Computed values

Compound; Case; Theory; Remark; Result
wurtzite-type ZnO with magnesium substituted on 16.7% of the cation sites; (0001) thin film under 0% biaxial strain, one quasirandom Zn₄₀Mg₈O₄₈ supercell, monodomain state; LDA; not checked against measurements; "elastic constant C11 217 GPa; elastic constant C12 133 GPa; elastic constant C13 119 GPa; elastic constant C33 223 GPa; elastic constant C44 40 GPa"
amorphous Ta2O5 with 4.7 OH per nm²; "reaction C5H7O2* + H2 → Hacac + H* at a full inhibitor layer of acetylacetone (enol) (bound by Hacac + OH* → C5H7O2* + H2O; 3.1 per nm²), 1.27 nm² cell, gas at 10 Pa"; transition-state theory on rev-vdW-DF2//r2SCAN+rVV10; "r2SCAN+rVV10 missed its lab check on layers' densities and losses; one patch of a glass that a learned potential made; the slab has a lower form"; "Arrhenius activation energy Ea with the adsorbed state as initial state, T = 250 °C 1.17 eV; common logarithm of the forward reaction rate coefficient (per second, from the adsorbed state) at 250 °C -1.0; Arrhenius activation energy for desorption of the gaseous product at 250 °C 0.78 eV; log10 k_des (k_des in s⁻¹) for the gaseous product at 250 °C 11.6; log10 of the reactive sticking probability at 250 °C -15.1"